DFT results

Sc2TaNbO8 (C2) was studied in vdW-DF-cx (remark: doubtful: it includes the strain energy of another functional's geometry), where its ΔH_mix relative to ScTaO4 (C2/c) and ScNbO4 (C2/c) equals 0.080 meV/atom.